First-principles data

Within r2SCAN, MnCoB2 (manganese cobalt boride) (Amm2, no. 38) is found to have an average interband ε₂ between 800 and 2500 nm of 26.

Within r2SCAN, LuIr3B2 (lutetium iridium boride) (P6/mmm, no. 191) is found to have an average interband ε₂ between 800 and 2500 nm of 31.